Formula & Space group & Case & Method & Remark & Result \\
\hline
AlGaN2 & R3m, rhombohedral & ordered, space group R3m, 12% unlike pairs & r2SCAN+rVV10 & doubtful: it includes the strain energy of another functional's geometry & E − E(R3m order, 38% unlike pairs) 1.316 meV/atom \\
SiO2 & I4/mmm & +1.5% biaxial strain in the (001) plane & non-SCC DFTB (tight binding) & - & E_strained − E_unstrained 4.209 meV/atom; mean in-plane normal stress in the tension-positive convention 2.711 GPa \\
Mg2Cd2S3Se & Pmm2, orthorhombic & - & PBE+D3 & - & harmonic average of the effective mass of holes over crystal directions 0.486 mₑ \\
Al3PAsSb & P3m1, trigonal & - & GW (G0W0 from PBE) & - & calculated VBM–CBM gap 1.11 eV \\
Ti2SnSr3O9 & Cmmm, orthorhombic & ε_biax = +2.4% in the (001) plane, all other strains zero & MACE-MPA-0 (machine-learned potential) & - & E_strained − E_unstrained 16.44 meV/atom; mean in-plane normal stress in the tension-positive convention 7.998 GPa \\
NbZrCN & P4/mmm, tetragonal & - & DFT (r2SCAN) & - & lowest optical phonon frequency at Γ (imaginary shown as negative) 197.0 cm^-1 \\
Al2GaAs3 & P3m1, trigonal & +1.6% [1-100] uniaxial strain & MS2 & - & harmonic average of the effective mass of holes over crystal directions 0.214 mₑ; E_strained − E_unstrained 2.149 meV/atom; uniaxial normal stress (compression negative) 1.870 GPa \\
RuCuGa6 & P-6m2 & - & DFT-PBEsol & - & enthalpy of formation -0.08 eV atom⁻¹ \\
Mg2PTe2 & P63/mmc, hexagonal & - & optB88-vdW & doubtful: it includes the strain energy of another functional's geometry & enthalpy of formation -0.28 eV atom⁻¹ \\
ZrHfCo4Si4 & Cmmm, orthorhombic & under biaxial strain of +3% in the (001) plane & PET-OMat-S (machine-learned potential) & - & E_strained − E_unstrained 25.79 meV/atom; mean in-plane normal stress in the tension-positive convention 9.793 GPa \\
Li2K4AsP & Amm2, orthorhombic & under biaxial strain of +3% in the (001) plane & optB88-vdW & - & calculated VBM–CBM gap 0.74 eV \\
NiCo2Ge2Si & P3m1, trigonal & - & MACE-MPA-0 (machine-learned potential) & doubtful: it relaxed to a cell whose proportions differ from the given one's by over 8% & enthalpy of formation -0.13 eV atom⁻¹ \\